DFT results

## gaseous MoO(NMe2)2⁻, doublet, anion of: bis(dimethylamido)oxomolybdenum
r2SCAN-D4//ωB97X-D3(BJ) results
electronic energy of the quartet relative to the doublet: 0.16 eV

## gaseous PtBr2⁺, doublet, cation of: platinum dibromide
B2GP-PLYP-D3(BJ)//ωB97X-D3(BJ) results
remark: a ground state's spin is unsure
electronic energy of the quartet relative to the doublet: 0.23 eV

## gaseous ZrCp(NH2)⁻, doublet, anion of: amido(cyclopentadienyl)zirconium
PBE0-D3(BJ)//ωB97X-D3(BJ) results
remark: a ground state's spin is unsure
electronic energy of the quartet relative to the doublet: -0.07 eV

## gaseous Co(EtCp)2, name: bis(ethylcyclopentadienyl)cobalt
ωB97M-V//ωB97X-D3(BJ) results
electronic energy of the quartet relative to the doublet: 0.19 eV

## gaseous RuH4⁺, doublet, rearranged, cation of: ruthenium tetrahydride
B2GP-PLYP-D3(BJ)//ωB97X-D3(BJ) results
electronic energy of the quartet relative to the doublet: 0.04 eV

## gaseous TiS⁻, doublet, anion of: titanium monosulfide
ωB97M-V//ωB97X-D3(BJ) results
remark: spin-contaminated
electronic energy of the quartet relative to the doublet: 0.44 eV

## gaseous Ti(OtBu)2⁻, doublet, anion of: bis(tert-butoxo)titanium
ωB97M-V//ωB97X-D3(BJ) results
electronic energy of the quartet relative to the doublet: 0.71 eV

## gaseous RuOCl2⁻, doublet, anion of: dichlorooxoruthenium
PBE0-D3(BJ)//ωB97X-D3(BJ) results
electronic energy of the quartet relative to the doublet: 0.21 eV